Simulation summary

An O atom (bonded to 1 In and 2 Ga; 3.58 Å from the defect) at an O vacancy holding two H (charge 0; as two H on metals; the missing O was bonded to 1 In and 2 Ga; nearest metals Ga at 1.6 Å, Ga at 2.1 Å, In at 2.4 Å, Ga at 3.2 Å and Ga at 3.6 Å) in amorphous indium gallium oxide with an atomic In:Ga ratio of 1:5 was studied in DFT-r2SCAN (remark: such values missed their lab check; a learned potential made the glass), where its electric quadrupole coupling constant C_Q of the O-17 nucleus equals 4.94 MHz and its electric field gradient asymmetry parameter equals 0.50.
Within HSE06 on r²SCAN geometries, an O atom (bonded to 2 In and 1 Ga; 3.79 Å from the defect) at an O vacancy holding one H (charge -1; as H on metal; the missing O was bonded to 2 In, 1 Ga and 1 Zn; nearest metals Ga at 1.9 Å, Zn at 2.1 Å, In at 2.2 Å, In at 2.4 Å and In at 3.6 Å) in amorphous In-Ga-Zn oxide (In:Ga:Zn = 3:2:1) (remark: such values missed their lab check; a learned potential made the glass; it may ionize in a larger cell; metals trap two of the electrons, and in HSE06 such forms are almost never as stable as charge +1) is found to have an electric quadrupole coupling constant C_Q of the O-17 nucleus of 4.55 MHz.